ordered inverse spinel Zn$_{2}$SnO$_{4}$ (No. 91), Be-for-Zn substitution, substitutional site 4a, coordination number 6 with O ligands, mean bond length at the site 2.13 Å by DD-RSH-CAM (remark: the host's gap may be too wide) => (+1/0) thermodynamic transition level above the valence band edge 1.78 eV, (+1/0) thermodynamic transition level below the conduction band edge 2.99 eV
SiHI$_{2}$_ad on the Si termination of tetragonal MoSi$_{2}$(112) already bearing Br adatoms at an areal density of 6.5 nm⁻², 1.24 nm² of surface per periodic cell by rev-vdW-DF2 (remark: this method missed its lab check on clean surfaces; the surface itself rearranges; the layer rearranges into a higher form than its reference, and a lower one may exist; the layer has a lower arrangement that the search missed) => formation energy w.r.t. HI(g) + SiH$_{4}$(g) + H$_{2}$(g) -1.55 eV
A-La$_{2}$O$_{3}$, Cu-for-La substitution, charge +1, spin 1/2, about C1 symmetry, nucleus: La with 7 O at 2.33 to 2.78 Å, 2.78 Å from the atom with the most spin by r²SCAN on HSE06 geometries (remark: a lower, rearranged state exists) => Voronoi spin population of the atom -0.006 electrons
InGaZnO$_{4}$ (No. 10), defect pair of a Zn-on-Ga antisite defect and a missing Ga atom, cation-ordered cell, M = 0 μB at charge -2, M = 1 μB at charge -3, metastable structure in charge state -2 by DFT (r2SCAN) (remark: one charge is never the lowest (negative U); may be a broken-symmetry spin state; the pair isn't bound at some charges; such barriers missed their lab check, and real ones can be far lower) => height of the crossing point above the initial-state minimum in the configuration coordinate diagram, electron capture at q = -2 0.12 eV, Marcus barrier for electron capture in charge state -2 0.13 eV, Marcus barrier for hole capture in charge state -3 0.14 eV
exchange reaction Ta(CH$_{3}$)$_{2}$Cl$_{3}$(g) + Al(CH$_{3}$)$_{3}$(g) → Ta(CH$_{3}$)$_{3}$Cl$_{2}$(g) + Al(CH$_{3}$)$_{2}$Cl(g) by PW6B95-D3(BJ)//ωB97X-D3(BJ) (remark: not checked against measurements) => 298 K reaction enthalpy -16.9 kJ/mol
the gas-phase ion-pair formation e⁻ + P(NEtMe)2(OH) → P(NEtMe)2⁺ + OH⁻ + e⁻ by r²SCAN-D4//ωB97X-D3(BJ) (remark: not checked against measurements) => minimum energy thermochemically required for the reaction at 0 K 7.70 eV
single Sb atom adsorbed at a close-packed step of Ni(100) by transition-state theory on RPBE (remark: the same calculation in r2SCAN+rVV10 missed its lab check on barriers) => jump rate per path over the step edge to the lower terrace at 25 °C 2.5e-06 s⁻¹, jump rate per path over the step edge to the lower terrace at 100 °C 0.010 s⁻¹, jump rate per path over the step edge to the lower terrace at 250 °C 130 s⁻¹, jump rate per path over the step edge to the lower terrace at 400 °C 26000 s⁻¹
C14 YOs2 (P63/mmc), averaged over orientations, single crystal with fully diffuse surfaces by RPBE + a Boltzmann size-effect model (remark: not checked against measurements; its bulk resistivity comes from a calculation that missed its lab check; the phonons aren't converged; the lattice has imaginary phonons at 295 K in one or more functionals; the mean free path is too short for Boltzmann transport to be reliable) => line resistivity at 295 K (5 nm CD, aspect ratio 1) 120 μΩ-cm, line resistivity at 295 K (10 nm CD, aspect ratio 1) 108 μΩ-cm, line resistivity at 295 K (20 nm CD, aspect ratio 1) 102 μΩ-cm, line resistivity at 295 K (50 nm CD, aspect ratio 1) 98.7 μΩ-cm
bare α-quartz SiO$_{2}$(0001) with a siloxane-bridged termination, band of the symmetric N-C stretch of CH3 bonded to N (mixed with the rock of CH3 bonded to N; Si-N stretch of N bonded to two C and Si; one mode per cell) at the reacting site after the step SiMe3(NMe2) → SiMe3* + NMe2*, cell covering 1.4 square nanometres by r²SCAN+rVV10 (remark: not checked against measurements; the product may have lower forms) => surface-normal component of the infrared intensity per cell 43 km/mol
SiBr$_{3}$N(CH$_{3}$)$_{2}$/HfSi(210) (Si termination, lattice parameters b < c < a) by detailed balance with unit sticking on r²SCAN+rVV10//rev-vdW-DF2 (remark: the same calculation in rev-vdW-DF2 missed its lab check on binding energies) => common logarithm of the desorption rate coefficient k$_{des}$ in s⁻¹ at 200 °C 6.3, common logarithm of the desorption rate coefficient k$_{des}$ in s⁻¹ at 300 °C 8.2, common logarithm of the desorption rate coefficient k$_{des}$ in s⁻¹ at 400 °C 9.6
Ge(100)-(2×1) surface with every surface dimer terminated by one Br per atom, etch step (*Ge)2GeBr2 + Br(g) → (*Ge)GeBr3 + *Ge• (Br• breaking the Ge-Ge back bond; once the site has reacted with 1 Br2), simulation cell with a 1.28 nm² cross-section parallel to the surface by rev-vdW-DF2//r²SCAN+rVV10 (remark: r2SCAN+rVV10 missed its lab check on barriers; includes the strain of a crowded layer; its electronic state is in doubt; one ligand starts as a bridge to another atom; other bonds change too; semilocal DFT tends to lower or remove radicals' barriers) => intrinsic activation energy (relative to the adsorbed reactant) 0.25 eV, energy barrier of the back reaction from an intermediate 1.05 eV, overall activation barrier (maximum energy increase from any state to a subsequent one) 0.67 eV
hydroxylated wurtzite ZnO(0001), with 5.6 bridging OH per nm², ordered monolayer of the aminosilane C16H37NSi (O-H* + R-SiMe2(NMe2) → O-SiMe2R* + HNMe2, R = dodecyl), molecular coverage 2.77 nm⁻², 1 per periodic cell by optB88-vdW on rev-vdW-DF2 geometries (remark: not checked against measurements; the polar slab has an unscreened field) => grafting energy per molecule from the vapour onto the ungrafted surface (favourable when negative) -2.17 eV
Si$_{2}$N$_{2}$O glass, reaction Si-N + HCl → Si-Cl + H-N of one molecule with one Si-N bond, attack at Si bearing 1 O and 3 N, one 1.76 Å bond chosen as representative, leaving N attached to 3 Si with its other bonds 134° and 139° from it by PBE0-D3(BJ) on r²SCAN+rVV10 geometries (remark: not checked against measurements; a learned potential made the glass) => relative energy ΔE of the reactant complex (free gas + empty glass = 0) 2.19 eV
gas-phase ion-pair formation e⁻ + Ti(NHtBu)(OMe)3 → Ti(OMe)3⁻ + NHtBu⁺ (rearranged) + e⁻ by PBE0-D3(BJ)//ωB97X-D3(BJ) (remark: not checked against measurements) => minimum energy thermochemically required for the reaction at 0 K 8.20 eV
rutile SnO2 (P42/mnm), Nb on Sn's site next to a vacancy of Sn, in its lowest form at each charge by DD-r²SCAN (remark: not checked against measurements) => relaxation volume for q = -2, E$_{F}$ at the VBM 6.5 Å^3, trace of the relaxation volume tensor for q = -2, E$_{F}$ at the CBM -10.7 Å^3
Ga$_{2}$O$_{3}$ in the amorphous phase, Ga atom (bonded to 4 O; 3.39 Å from the defect) (the lower in coupling of 2 such) at interstitial H (charge -1; as a hydroxyl; nearest metals Ga at 2.4 Å, Ga at 2.6 Å, Ga at 3.0 Å, Ga at 3.4 Å and Ga at 3.4 Å) by HSE06 on r²SCAN geometries (remark: such values missed their lab check; a learned potential made the glass; metals trap two of the electrons; includes a lasting rearrangement of the glass) => ⁷¹Ga QCC (C_Q) -21.1 MHz